First-principles data

1. Cu<sub>2</sub>F<sub>3</sub> (Imm2): r2SCAN+U V<sub>zz</sub>(Cu) -8.64 ×10²¹ V/m², asymmetry parameter of the electric field gradient at Cu 0.28, magnitude of C<sub>Q</sub>(Cu) 46.0 MHz, frequency of the uppermost Cu NQR line 23.3 MHz
2. Fr<sub>2</sub>SiS<sub>4</sub> (C2/m): r2SCAN+rVV10 d<sub>NN</sub>(Si–S) 2.05 Å, S–S nearest-neighbor distance 2.10 Å, d<sub>NN</sub>(Fr–S) 3.56 Å
3. RhIr2Zn5 (I4/mmm): r²SCAN mean net atomic charge of Rh from Bader analysis -0.51 e, mean net atomic charge of Ir from Bader analysis -0.84 e, mean net atomic charge of Zn from Bader analysis 0.44 e
4. CaSc<sub>4</sub>S<sub>6</sub> (Cmcm): r²SCAN hyperbolic window width 0.74 eV, avg. Im ε<sub>inter</sub> for λ from 800 to 2500 nm 7.5